With RPBE//r²SCAN+rVV10, we obtain for the reaction Al* + F* + H(Me2amd)(g) → Al(Me2amd)* + HF(g) (Me2amd = N,N'-dimethylacetamidinate) at a top Al atom (originally bonded to 3 O and 3 F) on surface-fluorinated α-Al₂O₃(0001), 15.3 F nm⁻² (periodic surface cell, 1.37 nm² in area) (remark: not checked against measurements) a ΔE_rxn for the ligand-uptake step of 1.76 eV.

Calculations on the reaction AlH2* + F* + H2(g) → AlH3* + HF(g) at a top Al atom (originally bonded to 5 F) on α-AlF3(01-12) at its fivefold site (1.92 nm² cell) with r²SCAN+rVV10 (remark: not checked against measurements) yield a ΔE_rxn for the ligand-uptake step of 2.38 eV.